Simulation summary

1. Cu7Ge3 (C2/m): DFT-r2SCAN mean formation energy of a set of vacancies 0.13 eV
2. DyGePd5 (P4/mmm): DFT-r2SCAN mean formation energy of a set of vacancies 1.69 eV
3. Bi4NiTb2 (P-4m2): r2SCAN+rVV10 mean formation energy of a set of vacancies 0.96 eV
4. Ca2GePt6 (C2/m): DFT-r2SCAN mean formation energy of a set of vacancies 1.44 eV
5. FePt5Ga2 (Cmmm): DFT-r2SCAN mean formation energy of a set of vacancies 0.87 eV
6. D019 Fe3Sn (P63/mmc): DFT-r2SCAN mean formation energy of a set of vacancies 1.13 eV
7. AlGe3Pt4 (Pm): DFT-r2SCAN mean formation energy of a set of vacancies 1.06 eV
8. nickel digermanide (Cmce): DFT-r2SCAN mean formation energy of a set of vacancies 0.48 eV